DFT results

Crystal & Space group & Case & Functional & Remark & Result \\
\hline
BaCaIr3Rh & R-3m & - & r²SCAN & - & density of states within about 0.4 eV of the Fermi level 0.964 states/eV per atom \\
HfCrNb$_{2}$C$_{4}$ & C2/m, monoclinic & spins alternating (010) planes & r²SCAN & - & density of states within about 0.4 eV of the Fermi level 0.285 states/eV per atom; largest spin moment on one atom 2.399 μB \\
Ru6CuRhAl16 & C2/m & +3% biaxial strain in the (001) plane & PBEsol & - & density of states within about 0.4 eV of the Fermi level 0.292 states/eV per atom; energy relative to the unstrained cell 17.56 meV/atom; mean in-plane stress, positive in tension 6.528 GPa \\
TiZr$_{2}$Ru$_{4}$Ge$_{2}$Si$_{2}$ & Immm, orthorhombic & - & PBEsol & - & density of states within about 0.4 eV of the Fermi level 0.665 states/eV per atom; shear modulus (Hill average) 76.02 GPa; Young's modulus (Hill average) 202.0 GPa; Poisson's ratio (Hill average) 0.328; longitudinal speed of sound in a polycrystal 6.041 km/s; transverse speed of sound in a polycrystal 3.054 km/s \\
In$_{2}$Al$_{6}$N$_{5}$As$_{3}$ & P3m1, trigonal & - & WC & - & density of states within about 0.4 eV of the Fermi level 0.157 states/eV per atom \\
InB$_{5}$P$_{3}$As$_{3}$ & Cm, monoclinic & +1.5% shear strain between [100] and [010] & r²SCAN & - & density of states within about 0.4 eV of the Fermi level 0.110 states/eV per atom; energy relative to the unstrained cell 0.904 meV/atom; shear stress 1.322 GPa \\
GeIn$_{2}$S$_{2}$Te$_{2}$ & Pmm2, orthorhombic & at 0.5 GPa & rev-vdW-DF2 & - & density of states within about 0.4 eV of the Fermi level 0.306 states/eV per atom \\
V$_{3}$Se & I-42m, tetragonal & - & r²SCAN & - & density of states within about 0.4 eV of the Fermi level 0.845 states/eV per atom \\
Nb$_{2}$CrMn$_{3}$Co$_{6}$ & C2/m, monoclinic & - & LDA & - & density of states within about 0.4 eV of the Fermi level 0.997 states/eV per atom; spin polarisation near the Fermi level 1.95 %; largest spin moment on one atom 3.043 μB \\
Rh4CuZnGa2 & P4/mmm & P4/mmm order with 33% unlike pairs & SOGGA & - & density of states within about 0.4 eV of the Fermi level 0.683 states/eV per atom \\
Ba$_{2}$CuFeO$_{3}$S & P4/nmm, tetragonal & -3.6% biaxial strain in the (100) plane & LAK & - & density of states within about 0.4 eV of the Fermi level 0.092 states/eV per atom; spin polarisation near the Fermi level -32.68 %; largest spin moment on one atom 4.059 μB \\
Ta2InSe2S2 & Cc & Cc order with 57% unlike pairs & PBEsol & - & density of states within about 0.4 eV of the Fermi level 0.392 states/eV per atom; energy relative to the Imm2 order 6.874 meV/atom \\
Ca2Nb2SnGe & Cmcm & +1% uniaxial strain along [010] & r2SCAN+SOC & - & density of states within about 0.4 eV of the Fermi level 0.606 states/eV per atom \\
AlPd$_{3}$ & Pm-3m, cubic & - & PBEsol & - & density of states within about 0.4 eV of the Fermi level 0.723 states/eV per atom \\
Mg2Mo4NiRh5 & I4/mmm & - & PBEsol & - & density of states within about 0.4 eV of the Fermi level 0.670 states/eV per atom \\
Ga3B4As4Sb3 & R3m & - & SG4 & - & density of states within about 0.4 eV of the Fermi level 0.326 states/eV per atom \\
Ta$_{6}$W$_{5}$Co & Immm, orthorhombic & - & HISS & - & density of states within about 0.4 eV of the Fermi level 0.459 states/eV per atom \\
In$_{2}$TiN$_{3}$ & Cmmm, orthorhombic & - & HSE06 & - & density of states within about 0.4 eV of the Fermi level 0.174 states/eV per atom \\
ordered PdTe$_{0.5}$Se$_{1.5}$ & Pc, monoclinic & - & rev-vdW-DF2 & - & density of states within about 0.4 eV of the Fermi level 0.583 states/eV per atom \\
TiAu$_{4}$Zn$_{3}$ & Cmmm, orthorhombic & - & PBEsol & - & density of states within about 0.4 eV of the Fermi level 0.494 states/eV per atom; energy relative to the P4/mmm order 3.931 meV/atom \\
Ti$_{3}$Rh$_{6}$Fe$_{2}$Ir & C2/m, monoclinic & - & HSE06 & doubtful: the cell isn't fully relaxed & density of states within about 0.4 eV of the Fermi level 0.353 states/eV per atom; spin polarisation near the Fermi level -9.83 %; largest spin moment on one atom 3.682 μB \\
TaPt$_{6}$Pb & Amm2, orthorhombic & +1% biaxial strain in the (100) plane & HSE12 & - & density of states within about 0.4 eV of the Fermi level 0.324 states/eV per atom \\
WNb$_{3}$S$_{7}$Te & Pm, monoclinic & -2.4% biaxial strain in the (001) plane & v2-sregTM & - & density of states within about 0.4 eV of the Fermi level 0.621 states/eV per atom \\
VFe$_{5}$S$_{8}$ & Pm, monoclinic & at 20 GPa & LAK & - & density of states within about 0.4 eV of the Fermi level 0.443 states/eV per atom \\
TiWSi4 & P4/nmm & - & v2-sregTM & - & density of states within about 0.4 eV of the Fermi level 0.373 states/eV per atom \\
HfVSn2S8 & P3m1 & -0.5% biaxial strain in the (0001) plane & LDA & - & density of states within about 0.4 eV of the Fermi level 0.253 states/eV per atom; spin polarisation near the Fermi level 69.19 %; largest spin moment on one atom 1.075 μB \\
WSn$_{3}$S$_{4}$Te$_{4}$ & P-6m2, hexagonal & on the lattice of WMo3S4Te4 & v2-sregTM & - & density of states within about 0.4 eV of the Fermi level 0.428 states/eV per atom \\
Sn$_{2}$Ta$_{2}$SSe$_{7}$ & P3m1, trigonal & +1.6% biaxial strain in the (0001) plane & rev-vdW-DF2 & - & density of states within about 0.4 eV of the Fermi level 0.379 states/eV per atom; energy relative to the unstrained cell 5.234 meV/atom; mean in-plane stress, positive in tension 2.152 GPa \\
AlGa5N5As & P-6m2 & - & LDA & - & density of states within about 0.4 eV of the Fermi level 0.123 states/eV per atom \\
ordered ScSi$_{0.25}$Ge$_{0.75}$ & Cm, monoclinic & Imm2 order & r²SCAN & - & density of states within about 0.4 eV of the Fermi level 0.478 states/eV per atom; energy relative to the Cm order -0.564 meV/atom \\
Pd$_{8}$Sn$_{2}$Bi & C2/m, monoclinic & +1.6% uniaxial strain along [100] & HSE06 & - & density of states within about 0.4 eV of the Fermi level 0.328 states/eV per atom; energy relative to the unstrained cell 0.773 meV/atom; uniaxial stress, positive in tension 1.043 GPa \\
Pb$_{3}$Au$_{2}$Hg$_{2}$Sb$_{4}$ & P-3m1, trigonal & - & MVS & doubtful: the average over energy may be far from the value at the Fermi level itself, and can even change the other way & density of states within about 0.4 eV of the Fermi level 0.235 states/eV per atom \\